Simulation summary

monoclinic Zr2TiPtSi4 [No. 6], (100) biaxial strain, ε = +1%
functional: GGA-PBEsol
DOS within ~0.2 eV of E_F: 0.477 states/eV per atom